DFT results

At the DFT (r2SCAN) level, SnCdPb2Te4 (P4/mmm) (P4mm order with 57% unlike pairs) shows a ΔE relative to the P4mm ordered structure (29% unlike pairs) of 8.237 meV/atom.